DFT results

Q: What does HSE06 hybrid DFT give for interstitial C near the SiO₂/4H-SiC interfaces on both polar faces (model 3) (4H-SiC (0001) Si-face/SiO₂, interface 1, 1.9 Å into the 4H-SiC, charge +2 bonded to 1 C and 2 Si, charge -2 bonded to 4 Si) (remark: one site in one model; shallow levels aren't counted; the defect moves or rebonds away from this site; its depth differs with its charge)?
A: The stable charge state q at E_F = E_V (4H-SiC) is 2 e and the q(E_F = E_C), 4H-SiC is -2 e.

Q: What does r2SCAN+rVV10 give for the reaction B(CH3)3(g) → B(CH3)2* + CH3* (dissociative adsorption) at two neighbouring top atoms (bare C and bare C) on otherwise H-passivated C(111) diamond surface (surface cell area 0.88 nm²) (remark: a structure isn't fully relaxed; its electronic state is in doubt)?
A: The ΔZPE of the transition state relative to the separated reactants is 0.07 eV, the change in zero-point energy on adsorption, before reaction is 0.07 eV and the zero-point vibrational energy (ZPVE) correction to the reaction energy of the product relative to the separated reactants is 0.22 eV.